| crystal | system | method | remark | result |
|---|---|---|---|---|
| the reaction C2H2* → 2 CH* on Al-terminated θ-CuAl2(001) | - | harmonic transition-state theory on optB88-vdW//rev-vdW-DF2 | the same calculation in rev-vdW-DF2 missed its lab check on barriers; the surface itself rearranges | log10 k_fwd (s⁻¹) at 200 °C 0.9; log10 k_fwd (s⁻¹) at 300 °C 3.0; log10 k_fwd (s⁻¹) at 400 °C 4.5; log10 of the backward rate constant in site⁻¹ s⁻¹ at 300 °C and unit coverages -5.2; log10 of the reactive uptake coefficient per gas-surface collision at T = 300 °C 0.0 |
| elementary step MoO₂(NH₃)Cl₂* → MoO₂(NH₃)Cl* + Cl* on β-Mo₂N(001) (Mo/N termination) | - | harmonic transition-state theory on optB88-vdW//rev-vdW-DF2 | the same calculation in rev-vdW-DF2 missed its lab check on barriers | log10 k_fwd (s⁻¹) at 200 °C 9.5; log10 k_fwd (s⁻¹) at 300 °C 10.1; log10 k_fwd (s⁻¹) at 400 °C 10.6; log10 of the backward rate constant in site⁻¹ s⁻¹ at 300 °C and unit coverages 11.4 |
| the reaction TiCl4* + Si* → TiCl3* + SiCl* on Si-terminated C54-TiSi2(111) | - | harmonic transition-state theory on optB88-vdW//rev-vdW-DF2 | the same calculation in rev-vdW-DF2 missed its lab check on barriers; the surface itself rearranges | common logarithm of the rate constant of the forward reaction in s⁻¹ per site, at 200 °C and unit coverages 6.3; common logarithm of the rate constant of the forward reaction in s⁻¹ per site, at 300 °C and unit coverages 7.4; common logarithm of the rate constant of the forward reaction in s⁻¹ per site, at 400 °C and unit coverages 8.1 |
| CH₂NH₂(ads) → CH₂NH(ads) + H(ads) on Al-terminated RuAl(100) | - | harmonic transition-state theory on rev-vdW-DF2 | this method missed its lab check on barriers | log10 k_fwd (s⁻¹) at 200 °C 3.9; log10 k_fwd (s⁻¹) at 300 °C 5.5; log10 k_fwd (s⁻¹) at 400 °C 6.6; log10 of the backward rate constant in site⁻¹ s⁻¹ at 300 °C and unit coverages 7.0 |
| SiHF₂(ads) → SiF₂(ads) + H(ads) on Si-terminated NiSi₂(111) | - | harmonic transition-state theory on r2SCAN+rVV10//rev-vdW-DF2 | the same calculation in rev-vdW-DF2 missed its lab check on barriers | log10 k_fwd (s⁻¹) at 200 °C 3.0; log10 k_fwd (s⁻¹) at 300 °C 4.6; log10 k_fwd (s⁻¹) at 400 °C 5.7; log10 of the backward rate constant in site⁻¹ s⁻¹ at 300 °C and unit coverages 6.7 |
| the reaction BC* → B* + C* on Si-terminated CoSi2(111) | - | harmonic transition-state theory on optB88-vdW//rev-vdW-DF2 | the same calculation in rev-vdW-DF2 missed its lab check on barriers | log10 k_fwd (s⁻¹) at 200 °C -4.3; log10 k_fwd (s⁻¹) at 300 °C -1.3; log10 k_fwd (s⁻¹) at 400 °C 0.9 |
| the reaction CN* → C* + N* on Al-terminated Al3Ta(110) | - | harmonic transition-state theory on optB88-vdW//rev-vdW-DF2 | the same calculation in rev-vdW-DF2 missed its lab check on barriers | log10 k_fwd (s⁻¹) at 200 °C -0.9; log10 k_fwd (s⁻¹) at 300 °C 1.5; log10 k_fwd (s⁻¹) at 400 °C 3.2; log10 of the backward rate constant in site⁻¹ s⁻¹ at 300 °C and unit coverages 3.1 |
| splitting of chemisorbed Rh(CH₂CHCCH₂) into a rhodium adatom and adsorbed CH₂CHCCH₂ on Rh(211) | - | harmonic transition-state theory on r2SCAN+rVV10//rev-vdW-DF2 | the same calculation in rev-vdW-DF2 missed its lab check on barriers; the slab's lower magnetic state isn't used | log10 k_fwd (s⁻¹) at 200 °C 8.8; log10 k_fwd (s⁻¹) at 300 °C 9.4; log10 k_fwd (s⁻¹) at 400 °C 9.9; log10 of the backward rate constant in site⁻¹ s⁻¹ at 300 °C and unit coverages 11.3 |
| reaction Mo((CH3)3CN)2(N(CH3)2)2* → Mo((CH3)3CN)(N(CH3)2)2* + (CH3)3CN* on Si-terminated tetragonal MoSi2(112) | - | harmonic transition-state theory on rev-vdW-DF2 | this method missed its lab check on barriers; only an estimate, as no saddle converged | log10 k_fwd (s⁻¹) at 200 °C -5.8; log10 k_fwd (s⁻¹) at 300 °C -2.6; log10 k_fwd (s⁻¹) at 400 °C -0.4; log10 of the backward rate constant in site⁻¹ s⁻¹ at 300 °C and unit coverages -18.3; log10 of the reactive uptake coefficient per gas-surface collision at T = 300 °C -0.1 |
| the reaction Mo(CO)6* + O* → Mo(CO)5* + CO2* on Mo(110) precovered with 9.1 O per nm² | 1.75 nm² cell | harmonic transition-state theory on optB88-vdW//rev-vdW-DF2 | the same calculation in rev-vdW-DF2 missed its lab check on clean surfaces' barriers; the barrier may be too high, as the path starts above the reactants' lowest state; the saddle has no imaginary mode on a rigid slab; may be too fast, as any rise to the separated fragments isn't counted | common logarithm of the rate constant of the forward reaction in s⁻¹ per site, at 200 °C and unit coverages -13.2; common logarithm of the rate constant of the forward reaction in s⁻¹ per site, at 300 °C and unit coverages -8.8; common logarithm of the rate constant of the forward reaction in s⁻¹ per site, at 400 °C and unit coverages -5.7 |
| the reaction OH* → H* + O* on Sc/Si-terminated ScSi(010) (axes c < a < b) | - | harmonic transition-state theory on rev-vdW-DF2 | this method missed its lab check on barriers; the program warned about an electronic state | log10 k_fwd (s⁻¹) at 200 °C 2.0; log10 k_fwd (s⁻¹) at 300 °C 3.9; log10 k_fwd (s⁻¹) at 400 °C 5.3; log10 of the backward rate constant in site⁻¹ s⁻¹ at 300 °C and unit coverages 1.8 |
| loss of one H atom from adsorbed CHCHCHCHC to the Ir(111) surface, leaving CCHCHCHC* and H* | - | harmonic transition-state theory on r2SCAN+rVV10//rev-vdW-DF2 | the same calculation in rev-vdW-DF2 missed its lab check on barriers | log10 k_fwd (s⁻¹) at 200 °C 9.4; log10 k_fwd (s⁻¹) at 300 °C 10.2; log10 k_fwd (s⁻¹) at 400 °C 10.7; log10 of the backward rate constant in site⁻¹ s⁻¹ at 300 °C and unit coverages 6.1 |